Computed values

BaZn2(PO4)2 [P21/c] (at 300 K) was studied in r2SCAN meta-GGA, where its phonon thermal conductivity (κph) equals 1.5 W/m-K, its isotopically pure κph equals 1.5 W/m-K, its phonon thermal conductivity for a grain size of 100 nm equals 1.2 W/m-K, its lattice thermal diffusivity αL equals 0.76 mm²/s and its heat-capacity-weighted phonon–phonon linewidth in per cent of frequency equals 3.1.
cubic Ca3PI3 [I4132, cubic] (temp. 300 K) was studied in r2SCAN+rVV10, where its phonon thermal conductivity (κph) equals 1.4 W/m-K, its phonon thermal conductivity for a grain size of 100 nm equals 0.92 W/m-K and its lattice thermal diffusivity αL equals 1.2 mm²/s.